First-principles data

InVP2Br2 [Pm]
functional: PBE+D3(BJ)
average distance from the Br site to its first coordination shell: 2.722 Å